DFT results

1. monoclinic HfO2 (P21/c), K on Hf's site: HSE06 most positive stable charge 1 e, q_min (lowest stable charge state) -3 e
2. ScAl7N8 (Cm), Ag on Sc's site, an ordered alloy: DD-RSH-CAM (remark: the carriers may be the host's own; a charge may not be stable; a further charge may be stable) most positive stable charge 4 e
3. α-silicon nitride, Nb atom occupying a Si lattice site, substitutional on Wyckoff letter c (multiplicity 6), nitrogen coordination number 4, mean neighbour distance 1.74 Å: r2SCAN with HSE06 band edges (remark: a further charge may be stable; this method missed its lab check) most positive stable charge 1 e, q_min (lowest stable charge state) -3 e
4. wurtzite CdSe (P63mc), P on Cd's site: r2SCAN+rVV10 with HSE06 band edges (remark: a charge may not be stable) most positive stable charge 3 e
5. hexagonal lanthanum oxide (P-3m1), Ce atom occupying a La lattice site: r2SCAN with HSE06 band edges (remark: a further charge may be stable; not checked against measurements) most positive stable charge 1 e, q_min (lowest stable charge state) -1 e
6. alpha-gallium oxide, interstitial Ti atom: HSE06 (remark: a lower state may be missing; the guest may have taken a host atom's site; a further charge may be stable; this method missed its lab check) most positive stable charge 4 e
7. cubic boron arsenide (F-43m), Ge atom occupying a B lattice site: HSE06 (remark: a further charge may be stable; this method missed its lab check) most positive stable charge 1 e, q_min (lowest stable charge state) 0.00 e
8. quartz (silica) (P3221), C atom occupying a Si lattice site: DD-RSH-CAM (remark: the carriers may be the host's own; a charge may not be stable) most positive stable charge 2 e